Calculated properties

CoSb₃ in Im3̄, No. 204 was studied in PET-MAD-S 1.6 (machine-learned potential), where its mean lattice thermal conductivity at 300 K equals 11.78 W/(m K) and its mean lattice thermal conductivity at 300 K with a single isotope of each element equals 11.89 W/(m K). In experiments on it, the thermal conductivity is 5 W/(m K) (skutterudite, 300 K).

CuAuSn in F4̄3m, No. 216 was studied in DFT-PBEsol, where its resistivity times mean free path, ρλ (mean over directions) equals 9.025 10⁻¹⁶ Ω m².

LiCaCl3 in R3c was studied in DFT-PBEsol, where its hole mass (harmonic mean over directions) equals 1.283 m_e, its shear modulus (Hill average) equals 13.05 GPa, its Young's modulus (Hill average) equals 33.88 GPa, its elastic constant C11 equals 47.00 GPa, its elastic constant C12 equals 23.04 GPa and its elastic constant C13 equals 18.50 GPa.

Within DFT-PBEsol, ordered Ba₀.₂₅Sr₀.₇₅HN in Imm2, No. 44 is found to have a hole mass (harmonic mean over directions) of 0.974 m_e, a shear modulus (Hill average) of 12.95 GPa, a Young's modulus (Hill average) of 35.52 GPa, a highest zone-centre vibration of the computed cell of 3188 cm⁻¹, an energy of mixing from SrHN and BaHN in the Cmcm structure of 11.39 meV/atom and a Poisson's ratio (Hill average) of 0.371.